First-principles data

| Crystal | Symmetry | Case | measured | Method | Remark | Result |
|---|---|---|---|---|---|---|
| Cr3NAs | I4/mcm | (100) slab, 7.9 Å slab | - | r2SCAN | doubtful: the cells may be in different spin or electronic states, so their differences needn't come from the stated change | magnetic moment 0.74 μB/atom |
| CdIn2GeAs4 | I-42m | - | - | HSE06 | - | calculated widest gap near the Fermi level 0.394 eV; calculated gap between filled and empty levels 0.394 eV |
| Ni6GaAl5 | Cmmm | (010) slab, 18.3 Å slab | - | HSE06 | - | density of states within about 0.2 eV of the Fermi level 0.313 states/eV per atom |
| Ba2NbN3 | C2/c | V_N (q = 0) (site 2 of 4), 24 atoms per supercell | - | r2SCAN | - | mean outward shift of the defect site's first shell of neighbours -0.057 Å; largest shift of a host atom 0.228 Å |
| PdAu | C2/m | - | - | HSE06 | doubtful: the average over energy may be far from the value at the Fermi level itself, and can even change the other way | density of states within about 0.4 eV of the Fermi level 0.465 states/eV per atom |
| Cs2TiBr5I | I4mm | - | - | LDA | - | calculated widest gap near the Fermi level 1.030 eV; calculated gap between filled and empty levels 1.030 eV |
| Ba2AgSi | - | (11-20) film, about 9 Å thick (on the ordered crystal's own axes), with Zn for the outermost Ag | - | PBEsol | - | work function 2.60 eV |
| Ga3As2Sb | P31m | (10-10) slab, 18.5 Å slab | - | PET-MAD-S 1.6 (machine-learned potential) | - | surface energy 0.51 J/m2 |
| Ti4SnN2O | P-6m2 | - | - | r2SCAN | - | volume 12.0 Å³/atom |
| La3Te2S | P-3m1 | - | - | HSE12s | - | calculated band gap 0.00 eV |
| InSn | Pmmn | - | - | r2SCAN | - | density of states within about 0.4 eV of the Fermi level 0.459 states/eV per atom |
| Sr2IrZn | R3m | (11-20) slab, 19.5 Å slab | - | vdW-DF | - | work function 2.01 eV |
| GeNO2 | Pm | Ga_Ge (site 2 of 2), site fraction 1/8 | - | HISS | - | calculated widest gap near the Fermi level 3.783 eV; calculated gap between filled and empty levels 1.785 eV; net spin moment of the cell 1 μB; largest spin moment on one atom 0.773 μB |
| Li2PdBr6 | P-31m | free-standing 2D crystal, 1 monolayer | - | SevenNet-l3i5+D3(BJ) (machine-learned potential) | - | formation energy -0.99 eV/atom |
| ZrPd2In | Fm-3m | (110) surface, 4.6 Å film | - | r2SCAN | - | surface energy 1.39 J/m2 |
| Ta3WRu2 | P4/mmm | (101) slab, 12.0 Å slab | - | HISS | - | density of states within about 0.2 eV of the Fermi level 0.465 states/eV per atom |
| Zr2PtSi2 | P4/mbm | Au_Pt, site fraction 1/6 | - | PBEsol | - | substitution energy 1.38 eV |
| Ag4Zn2Ga5 | C2/m | (001) surface, 18.9 Å film | - | r2SCAN | - | calculated band gap 0.00 eV |
| ordered In0.6Al0.4P | Cm | Sn_Al (site 1 of 2), site fraction 1/6 | - | PBEsol | doubtful | net spin moment of the cell 0.250 μB; largest spin moment on one atom 0.031 μB |
| GaSb | R-3m | neutral Sb vacancy, 28-atom cell | undoped GaSb (zinc-blende, F-43m): band gap = 0.68 eV (direct) | HSE06 | - | calculated widest gap near the Fermi level 0.587 eV; calculated gap between filled and empty levels 0.000 eV |
| Zr2WMoS8 | Pm | Nb_Zr (site 2 of 2), site fraction 1/8 | - | r2SCAN+D3(BJ) | - | lattice constant a 5.866 Å; lattice constant b 3.325 Å; lattice constant c 12.27 Å; mean distance from the doped site to its 6 nearest neighbours 2.474 Å; change in volume per atom -0.754 % |
| InPS3Se | P1 | Tl_In, 25% Tl-doped | - | PBEsol | - | calculated widest gap near the Fermi level 1.212 eV; calculated gap between filled and empty levels 1.212 eV |
| La2Fe2O3S2 | I4/mmm | (100) slab, 7.9 Å slab | - | HSE06 | doubtful: the run may have ended in a false, metastable or unconverged electronic or spin state | density of states within about 0.2 eV of the Fermi level 0.033 states/eV per atom; spin polarisation near the Fermi level -8.45 %; largest spin moment on one atom 3.354 μB |
| CoSn4 | P4/nbm | (100) surface, 6.2 Å film | - | r2SCAN+SOC | - | calculated band gap 0.00 eV |